r2SCAN+rVV10 run on C12H13NO6 [P-1, No. 2] finished: C 2p orbital occupancy per atom = 2.5, centre of gravity of the occupied C 2p states with respect to the top of the valence band = -5.57 eV, H 1s orbital occupancy per atom = 0.6, centre of gravity of the occupied H 1s states with respect to the top of the valence band = -6.30 eV, O 2p orbital occupancy per atom = 4.6, centre of gravity of the occupied O 2p states with respect to the top of the valence band = -4.64 eV
r2SCAN+rVV10 run on TiS3 [Cmcm] finished: d_NN(S–S) = 2.04 angstrom, Ti–S nearest-neighbor distance = 2.46 angstrom